- EuIBr (space group Pnma, #62), for T = 300 K: r2SCAN+rVV10 lattice thermal conductivity 0.83 W/m-K, lattice thermal conductivity κ_pure of isotopically pure material 0.83 W/m-K, lattice thermal conductivity κ_L for 100 nm grains 0.74 W/m-K, lattice thermal diffusivity 0.65 mm²/s, C_V per unit volume 1.28 MJ/(m³ K), heat-capacity-weighted anharmonic phonon linewidth as a percentage of frequency 3.2